Simulation summary

Si-O bond breaking by HF(aq) in SiO<sub>2</sub> modeled as a Si(OSiH<sub>3</sub>)F<sub>2</sub>-OSiH<sub>3</sub> cluster, explicit solvation by 2 further H2O, 1 mol dm⁻³ etchant, by an associative mechanism by ωB97M-V/C-PCM//B3LYP-D4 (remark: this method missed its lab check; in ωB97M-V/SMD it lies below a neighboring minimum, so is no barrier from that side) -> G<sub>rel</sub> of the 2nd TS (H transfer, 25 °C, reference: reactants at infinite separation) 43.9 kJ mol⁻¹, ΔG‡ for Si-O bond cleavage via TS3 measured from the separated reactants at 25 °C 45.3 kJ mol⁻¹
B-O bond breaking by HF(aq) in B<sub>2</sub>O<sub>3</sub> modeled as a B(OH)<sub>2</sub>-OB(OH)<sub>2</sub> cluster, explicit solvation by 3 further H2O, 1 mol dm⁻³ etchant, by an associative mechanism by LC-ωPBE-D3(BJ)/SMD//B3LYP-D4 (remark: this method missed its lab check; in ωB97M-V/SMD it lies below a neighboring minimum, so is no barrier from that side) -> G<sub>rel</sub> of the 2nd TS (H transfer, 25 °C, reference: reactants at infinite separation) 25.8 kJ mol⁻¹
Si-N bond breaking by H2O (NH<sub>3</sub>-assisted, aqueous, Si3N4 cluster model Si(NH<sub>2</sub>)<sub>2</sub>(OH)-NHSiH<sub>3</sub>), explicit solvation by 3 further H2O, 1 mol dm⁻³ etchant, by an associative mechanism by ωB97M-V/SMD//B3LYP-D4 (remark: this method missed its lab check; in ωB97M-V/SMD it lies below a neighboring minimum, so is no barrier from that side) -> G<sub>rel</sub> of the 2nd TS (H transfer, 25 °C, reference: reactants at infinite separation) 51.8 kJ mol⁻¹, Gibbs free energy of the fourth transition state (H transfer) relative to the separated reactants at 25 °C 34.9 kJ mol⁻¹
Y-O bond breaking by HF(aq) plus H<sub>3</sub>O⁺(aq) in Y<sub>2</sub>O<sub>3</sub> modeled as an Y(OH)F(H<sub>2</sub>O)-OY(OH)<sub>2</sub>(H<sub>2</sub>O) cluster, 3 extra explicit H2O, [preassociated etchant] = 1 M, via initial coordination of the entering group to the metal by ωB97M-V/SMD//B3LYP-D4 (remark: this method missed its lab check; in ωB97M-V/SMD it lies below a neighboring minimum, so is no barrier from that side; includes the metal's uptake of water; the metal may hold too few waters; forms with a further bridge, which can be much lower, were left out) -> relative free energy of TS2 at 25 °C (Y-O cleavage, separated reactants taken as zero) -187.9 kJ mol⁻¹
Si–Si bond cleavage in the SiGe cluster model SiH(GeH<sub>3</sub>)(SiH<sub>3</sub>)-SiH<sub>3</sub> by F⁻ in aqueous solution, explicit solvation by 3 further H2O, 1 mol dm⁻³ etchant, by an associative mechanism by ωB97M-V/SMD//B3LYP-D4 (remark: this method missed its lab check; no saddle was found, so a constrained structure stands in for it) -> Gibbs free energy of TS2 (Si–Si bond cleavage) relative to the separated reactants at 25 °C 104.6 kJ mol⁻¹
Ge-O bond breaking by HCl(aq) in SiGe modeled as a GeH<sub>2</sub>(SiH<sub>3</sub>)-OH cluster, 3 extra explicit H2O, [preassociated etchant] = 1 M, associative mechanism by DLPNO-CCSD(T)/CBS//B3LYP-D4 plus ωB97M-V/SMD solvation (remark: this method missed its lab check; no saddle was found, so a constrained structure stands in for it; in ωB97M-V/SMD it lies below a neighboring minimum, so is no barrier from that side) -> relative free energy of TS2 at 25 °C (Ge-O cleavage, separated reactants taken as zero) -15.6 kJ mol⁻¹
F⁻ attack in aqueous solution that breaks the Si–Si bond of SiHF-Si on a (100)-type edge of a ten-atom silicon cage passivated with hydrogen, explicit solvation by 3 further H2O, 1 mol dm⁻³ etchant, by an associative mechanism by PBE0-D3(BJ)/SMD//B3LYP-D4 (remark: this method missed its lab check; no saddle was found, so a constrained structure stands in for it) -> Gibbs free energy of TS2 (Si–Si bond cleavage) relative to the separated reactants at 25 °C 57.2 kJ mol⁻¹
H<sub>2</sub>O<sub>2</sub>-mediated Mo–O bond scission in the MoO<sub>3</sub> model cluster MoO<sub>2</sub>(OH)-OMoO<sub>2</sub>OH in water without cleavage of the etchant's O–O bond, 3 additional explicit H₂O, etchant at 1 mol L⁻¹, path starting with binding of the new group at the metal center by r²SCAN-D4/SMD//B3LYP-D4 (remark: this method missed its lab check; in ωB97M-V/SMD it lies below a neighboring minimum, so is no barrier from that side; includes the metal's uptake of water; the metal may hold too few waters; forms with a further bridge, which can be much lower, were left out) -> G<sub>rel</sub> of the 2nd TS (H transfer, 25 °C, reference: reactants at infinite separation) 5.5 kJ mol⁻¹
water attack on the SiN_x model cluster SiF<sub>3</sub>-NH<sub>2</sub> in the aqueous phase with rupture of the Si–N bond, microsolvated by 3 additional waters, in pure water, associative channel by LC-ωPBE-D3(BJ)/SMD//B3LYP-D4 (remark: this method missed its lab check; in ωB97M-V/SMD it lies below a neighboring minimum, so is no barrier from that side) -> G<sub>rel</sub> of the 2nd TS (H transfer, 25 °C, reference: reactants at infinite separation) 10.4 kJ mol⁻¹, G<sub>rel</sub> of the 3rd TS (2 H transfers, T = 25 °C, separated reactants as reference) 8.0 kJ mol⁻¹
aqueous cleavage of the Si-As bond of Si(OH)3-AsH2 (a cluster model of arsenic-doped silicon) by HF2⁻, explicit solvation by 3 further H2O, 1 mol dm⁻³ etchant, by an associative mechanism by PBE0-D3(BJ)/SMD//B3LYP-D4 (remark: this method missed its lab check; in ωB97M-V/SMD it lies below a neighboring minimum, so is no barrier from that side) -> relative free energy of TS2 at 25 °C (Si-As cleavage, separated reactants taken as zero) 36.4 kJ mol⁻¹, TS3 free energy referenced to the free reactants (H transfer, 25 °C) 8.7 kJ mol⁻¹
the aqueous cleavage of the Si-N bond of SiF3-NHSiH3 (a cluster model of silicon nitride) by water (helped by NH4⁺), 3 further explicit waters, etchant at 1 mol/L, associative path by ωB97M-V/C-PCM//B3LYP-D4 (remark: this method missed its lab check; in ωB97M-V/SMD it lies below a neighboring minimum, so is no barrier from that side) -> G<sub>rel</sub> of the 2nd TS (H transfer, 25 °C, reference: reactants at infinite separation) 41.1 kJ mol⁻¹, TS3 free energy referenced to the free reactants (H transfer, 25 °C) 34.3 kJ mol⁻¹
aqueous cleavage of the Si-O bond of Si(OH)3-OAl(OH)3⁻ (a cluster model of a silicate of Al) by OH⁻, explicit solvation by 3 further H2O, 1 mol dm⁻³ etchant, by an associative mechanism by PBE0-D3(BJ)/SMD//B3LYP-D4 (remark: this method missed its lab check; in ωB97M-V/SMD it lies below a neighboring minimum, so is no barrier from that side; continuum solvation is poor at so high a charge; includes the metal's uptake of water; the metal may hold too few waters; forms with a further bridge, which can be much lower, were left out) -> G<sub>rel</sub> of the 2nd TS (H transfer, 25 °C, reference: reactants at infinite separation) 69.9 kJ mol⁻¹, ΔG‡ for Si-O bond cleavage via TS3 measured from the separated reactants at 25 °C 77.2 kJ mol⁻¹